DFT results

RhPt3Ga2 (space group Pmc21)
functional: r2SCAN meta-GGA
average atomic basin volume of rhodium from Bader analysis: 15.3 Å3
average atomic basin volume of platinum from Bader analysis: 17.4 Å3
average atomic basin volume of gallium from Bader analysis: 10.1 Å3